| Formula | System | Method | Remark | Quadrupole coupling C_Q of ⁶⁷Zn [MHz] |
|---|---|---|---|---|
| amorphous InGaZnO4 of low density (5.24 g/cm³) | Zn atom (bonded to 3 O; to 4 O without the defect; 2.99 Å from the defect) at interstitial H (charge -1; as a hydroxyl; nearest metals Ga at 2.4 Å, Zn at 2.5 Å, Ga at 2.6 Å, Zn at 2.6 Å and Zn at 3.0 Å) | HSE06 on r²SCAN geometries | such values missed their lab check; a learned potential made the glass; metals trap two of the electrons, and in HSE06 such forms are almost never as stable as charge +1; includes a lasting rearrangement of the glass | -13.6 |